Calculated properties

## W2NCl8 in No. 2
HSE results
density of states within about 0.4 eV of the Fermi energy: 0.254 states/eV per atom

## Ir2Co3Ag in No. 156, (11-20) surface, 5.3 Å thick film
GGA-PBEsol results
work function Φ: 4.9 eV

## Hf2Pt9Bi in No. 123, neutral missing hafnium atom, 24 atoms per supercell
GGA-PBEsol results
density of states within about 0.4 eV of the Fermi energy: 0.539 states/eV per atom

## Pd6Zn2B, film with its surfaces parallel to the (111) planes, ca. 9 Å thick, in the ordered crystal's own setting
r²SCAN results
theoretical electronic band gap: 0.0 eV

## NbGe in No. 198, (001) surface, 10.2 Å thick film
GGA-PBEsol results
theoretical electronic band gap: 0.0 eV

## Ag4Cu in No. 129, (100) surface, 8.6 Å thick film
HSE results
remark: doubtful: it includes the strain energy of another functional's geometry
surface energy: 1.0 J/m²

## ordered Sr0.75Ca0.25S in No. 123, (110) surface, 8.8 Å thick film
HSE results
mean nearest-neighbour distance: 2.907 Å
slab thickness d between the centres of the outermost atoms: 6.038 Å
shortest nearest-neighbor distance: 2.772 Å

## YbAl2 in Fd-3m, Ni substituting for Al, 1 in 16
r²SCAN results
substitution energy: 0.0 eV

## Ba4PbAt4 in No. 12
TM results
electron effective mass m*: 0.42 m0

## Sr4Ag in No. 87, (001) surface, 6.0 Å thick film
HSE03 results
remark: doubtful: it includes the strain energy of another functional's geometry
surface energy: 0.4 J/m²

## Al3BNP3 in No. 8
HSE12 results
theoretical electronic band gap: 1.2 eV

## GdTiO3 in No. 62, (001) surface, 8.0 Å thick film
GGA-PBEsol results
work function Φ: 2.9 eV

## ordered Ta1.5Nb0.5CN in No. 187
r2SCAN+SOC results
density of states within about 0.4 eV of the Fermi energy: 0.493 states/eV per atom

## Na2GaI3 in No. 71, sulfur at the iodine position (site 2 of 2), 1 of 27 replaced
PET-OMat-S (machine-learned potential) results
substitution energy: 0.7 eV

## AlNbC2 in R-3m, (11-20) surface, 9.3 Å film
HSE results
remark: doubtful: it includes the strain energy of another functional's geometry
surface energy: 2.8 J/m²

## Ba2Pd6AuB in No. 166, neutral missing boron atom, 40-atom simulation cell, with respect to the elemental phases
r²SCAN results
remark: doubtful
defect formation energy: 1.6 eV

## Ga6AlAs5Sb2 in No. 160
HSE results
theoretical width of the largest electronic gap close to E_F: 0.382 eV
theoretical HOMO-LUMO energy gap ΔE_HL: 0.382 eV

## SrCaAuAl in No. 38, (010) surface, 8.7 Å thick film
MACE-MPA-0 (machine-learned potential) results
surface energy: 0.5 J/m²

## Ti6CoSe2 in No. 189, (10-10) surface, 5.9 Å thick film
r²SCAN results
mean nearest-neighbour distance: 2.524 Å
slab thickness d between the centres of the outermost atoms: 4.246 Å
shortest nearest-neighbor distance: 2.335 Å

## Mn2VCr3W2O16 in No. 44
r²SCAN results
remark: not the ground state
mean bond length at the V site for 6-fold coordination: 1.907 Å

## ZrTiAg in No. 129, (001) surface, 9.3 Å thick film
HSE results
remark: doubtful: it includes the strain energy of another functional's geometry
surface energy: 1.3 J/m²

## YNi3Cu9 in P-1, Co substituting for Ni (next to 8 Cu and 2 Ni), 1 in 6
GGA-PBEsol results
density of states within about 0.4 eV of the Fermi energy: 0.577 states/eV per atom
electron spin polarization in an energy window around E_F: -13.36 %
M_tot per cell: 1.232 μ_B
largest single-site spin moment (m_max): 1.042 μ_B

## Zr3Nb2Sn3 in No. 193, neutral missing niobium atom, 32-atom simulation cell, with respect to the elemental phases
HSE results
remark: doubtful: it includes the strain energy of another functional's geometry
defect formation energy: 2.0 eV

## Co2Fe in No. 140
PBEsol+DMFT results
largest long-lived d-shell local moment in the paramagnetic state: 1.124 μ_B
max. instantaneous d moment: 2.045 μ_B
quasiparticle mass enhancement: 2.495